DFT results

LDA predicts that Pca21-phase Hf0.5Zr0.5O2 doped with 6.25% Al and 3.12% Ge (cation-site basis) and containing 1.56% compensating O vacancies (O-site basis) (relaxed lattice parameters and positions (zero stress), one Zr15Hf14Al2GeO63 SQS, no configurational averaging) (remark: not checked against measurements) has an average ion-clamped dielectric constant ε∞ of 5.20.

one-shot HSE06 on r²SCAN+rVV10 orbitals and geometries gives a free-standing (100) film of 6 cation layers cut from polar orthorhombic (Pca21) ZrO2 (polar axis c, 1×2 cell, bare, doped with 1 Ge for Zr per 51 Å² cell, dopants in the middle layers) (remark: not checked against measurements; includes the doped film's leaving its phase; the k-mesh can miss a band edge) an ionization energy averaged over both surfaces of 8.39 eV, an electron affinity averaged over both surfaces of 3.24 eV and a calculated Eg (counting any surface states) of 5.15 eV.

rev-vdW-DF2 on r²SCAN+rVV10 geometries gives one S atom on free-standing graphene with a single C vacancy (remark: r2SCAN+rVV10 missed the one such barrier measured; partly strain, at r2SCAN+rVV10's lattice constant) a transition-state energy ETS for penetration (isolated-atom reference) of -4.61 eV.

scalar-relativistic Hartree-Fock gives an isolated pair of neutral Cu and Lu atoms (lowest electronic state found, relative to the separate atoms) (remark: not checked against measurements) an interatomic potential energy U(r) at r = 0.8 Å of 397.1 eV, an interatomic potential energy U(r) at r = 0.9 Å of 231.9 eV, an interatomic potential energy U(r) at r = 1 Å of 140.6 eV, an interatomic potential energy U(r) at r = 1.1 Å of 87.12 eV, an interatomic potential energy U(r) at r = 1.2 Å of 54.67 eV and an interatomic potential energy U(r) at r = 1.3 Å of 34.73 eV.

DD-PBE0 on HSE06 geometries gives a titanium substitutional on hafnium (TiHf) in monoclinic hafnium(IV) oxide (charge -1, spin 1/2, about C1 symmetry, nucleus: Ti with 7 O at 2.03 to 2.32 Å, part of the defect and with the most spin) (remark: transition-metal guests' couplings missed their lab check; the orbital term is left out, and may be large) a ⁴⁷Ti anisotropic hyperfine coupling b (A∥ = a + 2b) of 16.5 MHz.

rev-vdW-DF2 predicts that the reaction Hf(NH)Br2* → Hf(NH)Br* + Br* on Hf/N-terminated HfN(100) (remark: this method missed its lab check; the program warned about an electronic state) has a transition-state energy relative to the adsorbed reactant of 0.41 eV.

B3LYP-D4/C-PCM gives the first intermediate for Si-Sn bond breaking with aqueous HF2⁻ as the etching species (SiGeSn represented by the SiF3-SnH3 cluster) (3 further explicit waters, etchant at 1 mol/L, associative path; at this point: adduct) a distance between the central Si and the leaving Sn of 2.583 Å.

rev-vdW-DF2 predicts that a 5-layer stack of MoS2 in AbA BaB AcA CbC BcB stacking (sites lettered from the bottom, anions in capitals) (remark: not checked against measurements) has a valence band edge referenced to the upper vacuum level of -5.578 eV and a CBM energy referenced to the top-surface vacuum level of -4.672 eV.

HSE06 on r²SCAN+rVV10 geometries predicts that the 180° DW on (100) in o-Hf0.75Zr0.25O2 (Pca21) (with the tetragonal pattern kept and the polar layers shifted by half a cell, cations ordered with one Zr in each 12-atom cell) (remark: not checked against measurements; no true barrier, as the top lies below an end in this method) has an Eb for whole-wall migration by one step, oxygen staying within its cation tetrahedron of -4.2 mJ/m².

r2SCAN predicts that wurtzite GaN containing 8.33 at.% boron relative to total cations ((0001) layer under equibiaxial strain of -3%, one Ga44B4N48 special quasi-random cell, domain-wall-free polarity inversion through the h-BN-like layered structure) (remark: not checked against measurements) has a barrier height for polarization switching of 532.6 meV per formula unit and a total energy change on polarization reversal with the dopant configuration frozen of -0.3 meV per formula unit.

r²SCAN+rVV10 gives sphalerite-type AlN with 6.25% Be occupancy of the cation sites and a compensating vacancy fraction of 2.08% on the N sites (relaxed lattice parameters and positions (zero stress), one Al45Be3N47 SQS, no configurational averaging) (remark: not checked against measurements) an a lattice parameter of 4.354 Å.

r2SCAN predicts that an O atom (bonded to 4 Zn; 3.70 Å from the defect) (the higher in shift of 2 such) at interstitial H (charge -1; as a hydroxyl; nearest metals Zn at 2.3 Å, Zn at 2.4 Å, Ga at 2.5 Å, Zn at 2.5 Å and Zn at 2.6 Å) in amorphous ternary oxide containing gallium and zinc in a mole ratio of 1 to 5 (remark: not checked against measurements; a learned potential made the glass; it may ionize in a larger cell; metals trap two of the electrons, and in HSE06 such forms are almost never as stable as charge +1; includes a lasting rearrangement of the glass; without the cell's charged background, about 0.2 eV higher per unit of positive charge; with the core hole its sign may differ) has an initial-state chemical shift of the O 1s binding energy from its mean in the defect-free film of 0.25 eV and an O 1s binding energy shift in the initial-state approximation, relative to the same atom without the defect of -0.15 eV.

r2SCAN gives a Ga atom (bonded to 4 O; 2.36 Å from the defect) at interstitial H (charge +1; as a hydroxyl; nearest metals Ga at 2.4 Å, Zn at 2.4 Å, Zn at 2.4 Å, Zn at 2.7 Å and Zn at 2.9 Å) in amorphous Ga-Zn oxide (Ga:Zn = 1:2) (remark: such values missed their lab check; a learned potential made the glass; includes a lasting rearrangement of the glass) a C_Q(⁷¹Ga) of 12.6 MHz and an electric field gradient asymmetry parameter of 0.71.

rev-vdW-DF2 predicts that the reaction Al(C2H5)F2* → Al(C2H5)F* + F* on Al-terminated Al3Ta(110) has a r(Al···F) of the scissile bond in the transition structure of 2.64 Å, a magnitude of the imaginary frequency at the transition state in the rigid-slab approximation of 105 cm-1 and a ΔZPE‡ (forward) of -0.02 eV.

HISS gives O vacancy with added N near the amorphous Al2O3/amorphous InGaZnO4 interface (distance from interface 1 into the amorphous InGaZnO4: 1.5 Å) (remark: one site in one model; the passivant doesn't stay bonded at the defect; the defect moves or rebonds away from this site; its depth differs with its charge; the same calculation in HSE06 missed its lab check) an Et − Ev (+4/+2), a-InGaZnO4 of 2.09 eV.

LDA predicts that monoclinic ZrO2, space group P21/c, doped with gallium (12.5% of cation sites) and containing 3.12% compensating oxygen vacancies (εxx = εyy = 0% referred to the polar phase's (001) plane, this phase's own lowest-energy orientation, one SQS realization, Zr28Ga4O62) (remark: not checked against measurements) has a calculated Eg (counting any defect levels) of 3.63 eV.

r²SCAN+rVV10 gives the clean RuAl(110) surface after uptake of 12.0 N atoms/nm² (cell area 1.00 nm²) (remark: a rebuilt layer, which a real surface needn't reach; from a provisional projection; r2SCAN+rVV10's magnetism here may be an artefact) an ICOHP_avg,before of retained Ru–Al back bonds for surface Ru that ends up bonded to 1 added N of -1.77 eV and a bond-averaged ICOHP for intact back bonds from surface Ru with 1 added N to neighboring Al, after modification of -1.48 eV.

HISS gives Pt on Si's site next to Sn on Si's site in diamond cubic Si (Fd-3m) (net spin 1 μB at charge +1 and 0 μB at charge 0) (remark: the spin is unsure; such values missed their lab check) a relaxation energy in charge state +1, from the equilibrium geometry of charge state 0 of 0.17 eV, a Huang-Rhys parameter for charge state +1, from the relaxed geometry of charge state 0 of 10, an effective phonon energy at charge +1, +1/0 configuration coordinate of 16 meV, a relaxation energy in charge state 0, from the equilibrium geometry of charge state +1 of 0.18 eV, a Huang-Rhys parameter for charge state 0, from the relaxed geometry of charge state +1 of 11 and an effective phonon energy at charge 0, +1/0 configuration coordinate of 17 meV.

rev-vdW-DF2 gives an ordered monolayer of the thiol C18H38S (R-SH → RS* + H*, R = octadecyl, H* on a surface anion) on (001) face of bare monoclinic WO3 (Γ = 3.69 molecules nm⁻², 2/cell) (remark: this kind of calculation missed its lab check; such tilts were far too large; protons moved, so the layer isn't quite the equation's product) an average tail tilt angle from the surface normal of 50 degrees.

transition-state theory on r²SCAN+rVV10 predicts that the reaction Hf(NMe2)4 → C8H23HfN4* + H* (by C-H scission; Hf(NMe2)4 = tetrakis(dimethylamido)hafnium) at a full inhibitor layer of acetic acid (bound by AcOH → C2H3O2* + ½ H2; 6.8 per nm²) on bare (0001) face of cobalt (in-plane cell area 1.47 nm², pressure of the gas 10 Pa) (remark: not checked against measurements; a product has no bond to the surface, and might desorb; the inhibitors move aside, over an unknown barrier; with estimated vibrations) has a decadic logarithm of the reverse reaction rate constant, k in s⁻¹, at 250 °C of 6.5.

r²SCAN+rVV10 predicts that tetragonal (P42/nmc) HfO2 with Co on 9.38% of the cation sites and compensating vacancies on 4.69% of the O sites (stress-free, one quasi-random Hf29Co3O61 cell) (remark: the tetragonal cell is distorted, and is tetragonal only on average) has an average effective coordination number of Co of 4.5, an average bond length of Co of 2.039 Å, an average effective coordination number of Hf of 6.7, an average bond length of Hf of 2.131 Å, an average effective coordination number of O of 3.5 and an average bond length of O of 2.127 Å.

r2SCAN predicts that B_Ta in a-Ta2N (average over sites) (remark: a learned potential made the glass) has a QTAIM charge of B of 0.36 e, a B Bader volume of 8.3 Å³, a B magmom of 0.0 μB and a d_min(B–X), X = any neighbouring atom of 1.48 Å.

optB88-vdW//r²SCAN+rVV10 predicts that the reaction SiMe3(NMe2) → C5H14NSi* + H* (by C-H scission; SiMe3(NMe2) = (dimethylamino)trimethylsilane) on bare Cu(111) (0.88 nm² cell) (remark: not checked against measurements) has a ΔE, separated reactants → adsorbed products of -0.17 eV.

DLPNO-CCSD(T)/CBS//B3LYP-D4 plus ωB97M-V/SMD solvation predicts that the aqueous-phase reaction of Zn(OH)(OGa(OH)2(H2O))(H2O)2 with HCl to give GaCl(OH)2(H2O) and Zn(OH)2(H2O)2 (1 M in pure H2O, no dissociation, no explicit solvent waters) (remark: checked against only a few measurements) has a Gibbs free energy of reaction at 25 °C of -3.3 kJ mol⁻¹.

PBEsol ΔSCF on r²SCAN+rVV10 geometries gives a surface Ir atom (bonded to 9 Ir, and to F of the adsorbate; level with the adsorbate-free surface's top heavy atom; one of 2 alike) beside reacted NF3 (split into FN (on Ir) and 2 × F (on Ir)) on adsorbate-free Ir (111) facet (surface coverage 0.98 nm⁻²) (remark: its lab check passed, but had no case like this; other products may be lower) an Ir 4f7/2 core-electron binding energy (CEBE) from EF on a scale anchored to one measured line of 60.95 eV and a binding energy offset of the iridium 4f7/2 photoemission peak from the substrate's own peak of 0.15 eV.

r²SCAN+rVV10 gives the reaction H2O(g) + CH3* → OH* + CH4(g) (exchange with a surface group; the molecule's H atom bonds to the surface group's C atom, and the rest of the molecule stays on the surface) at a surface Ga atom on otherwise clean GaN(11-20) (H* on a neighboring N, 1.14 nm² periodic cell) a ΔZPE of adsorption prior to reaction of 0.12 eV and a ZPE correction to the reaction energy from separated reactants to separated products of 0.03 eV.

r²SCAN ΔSCF predicts that an O atom (neighbours In at 2.13 Å (which has 6 O), In at 2.17 Å (6 O), In at 2.26 Å (6 O), In at 2.39 Å (5 O); 3.6 Å from the defect) at interstitial H (charge -1; as H on metal; nearest metals In at 1.9 Å, In at 2.0 Å, Ga at 3.0 Å, In at 3.1 Å and In at 3.4 Å) in amorphous ternary oxide containing indium and gallium in a mole ratio of 3 to 1 (remark: not checked against measurements; a learned potential made the glass; usually not the lowest form at this charge; includes a lasting rearrangement of the glass; without the cell's charged background, about 0.2 eV higher per unit of positive charge) has an O 1s core-level binding energy shift relative to the O average in the defect-free film of -0.16 eV.

ωB97M-V//ωB97X-D3(BJ) gives the gas-phase dissociation ZnMe(tBu)⁻ → ZnMe⁻ + tBu (remark: not checked against measurements; more diffuse functions might bind the anion more; the ion is at best metastable) a reaction energy for dissociation at 0 K of 1.33 eV.

HSE06 on r²SCAN geometries predicts that an O atom (bonded to 2 Ga and 1 Zn; 2.96 Å from the defect) at interstitial H (charge +1; as a hydroxyl; nearest metals Ga at 2.5 Å, Ga at 2.6 Å, In at 2.9 Å, In at 3.3 Å and Zn at 3.5 Å) in In-Ga-Zn oxide (amorphous, 1:3:2 metal atomic ratio) (remark: such values missed their lab check; a learned potential made the glass; the sign means little, as η is near 1) has a C_Q (e²qQ/h) of ¹⁷O of 5.14 MHz.

HSE06 on r²SCAN geometries gives a Ga atom (bonded to 5 O at 1.90 to 2.01 Å) in amorphous In-Ga-Zn oxide (In:Ga:Zn = 4:2:3) (defect-free, quenched sample 1) (remark: such values missed their lab check; a learned potential made the glass) a C_Q(⁷¹Ga) of 22.2 MHz.

CCSD(T)//PBE0-D3(BJ) gives the gas-phase reaction SnH3(SMe) → SnH3 + SMe (remark: not checked against measurements) a reaction enthalpy for bond cleavage at 298 K of 282.4 kJ mol⁻¹.

r²SCAN+rVV10 predicts that the reaction Si2H6(g) → Si2H5* + H* (dissociative adsorption; Si2H5 goes to the Si atom and H to the As atom) at the two atoms of one dimer (bare Si and bare As) on 2×1-reconstructed clean Si(001) (surface supercell of 2.36 nm²) (remark: this method missed its lab check on barriers; a lower path may exist; its electronic state is in doubt) has an activation energy for the back reaction of 1.70 eV.